r2SCAN gives cubic GaFeMnV (P4̄3m, #215) (remark: doubtful: the cell isn't fully relaxed) an atomic volume of 12.3 Å3/atom.

PBEsol predicts that Sn5STe4 (Imm2) (at 2 GPa) has a maximum distance from S to its first-shell neighbors of 2.835 Å and a volumetric change of -4.261 %.

r2SCAN predicts that cubic Co₆Hf₂C (Fm3̄m, #225) (spins ferromagnetic) (remark: doubtful: it includes the strain energy of another functional's geometry) has a heat of formation of -0.22 eV per atom.

HSE06 gives Mg2ZnO3 (P21/m) a computed lowest direct band-gap energy E_dir of 4.518 eV and a hole effective mass mh* harmonically averaged over directions of 1.246 m₀.